Simulation summary

Formula  Symmetry  System  Functional  Remark  Ionisation energy [eV]
Al3As5BIn  No. 160  (11-20) slab, 3.9 Å slab  LDA  -  5.52
ordered Mg0.5Zn0.5Se0.75Te0.25  No. 8  (010) slab, 10.4 Å slab  MS1  -  5.95
SrZnOTe  P63mc  (11-20) surface, 4.2 Å film  HISS  -  5.86
AgTeI  C2/m  (010) surface, 4.2 Å film  r2SCAN  -  5.35
ordered GaSe0.25S0.75  No. 12  2D sheet, 1-layer slab  r²SCAN+D3(BJ)  -  6.30
ReS4W  -  2D sheet  r²SCAN+SOC  -  5.94
PoSbBr  P3m1  sheet, 2 layers  r²SCAN+D3(BJ)  doubtful  6.53
NaAsS2  C2/c  (001) surface, 13.7 Å film  HSE03  -  5.39
I2Sr  No. 166  2D sheet, 1-layer slab  r²SCAN+D4  -  7.23
Cd2MgO3  No. 36  (100) slab, 10.5 Å slab  HSE06  -  6.53
Ga2PBi  I-42d  (110) surface, 6.2 Å film  MGGAC  -  4.98
WC-type ZrSe  P-6m2  (11-20) surface, 21.2 Å film  MS-PBEl  -  3.18